DFT results

Task: estimate the rev-vdW-DF2//r2SCAN+rVV10 result for HNMe2 adsorbed on hydroxylated monoclinic ZrO2(-111), with 4.5 bridging OH per nm² (adsorbed as the whole molecule, 0.75 per square nanometre) (remark: not checked against measurements).
Answer: adsorption energy (negative if bound) -1.22 eV